DFT results

Ag3Pd on Ag(111) at 50 °C
functional: RPBE energies in a Boltzmann average over cells with 0 to 3 CO
CO coverage: 0.25 ML

Au3Pd/Os/Ir(111) system at a strain of +0.8% and a temperature of 90 °C
functional: RPBE energies in a Boltzmann average over cells with 0 to 3 CO
CO coverage: 0.001 ML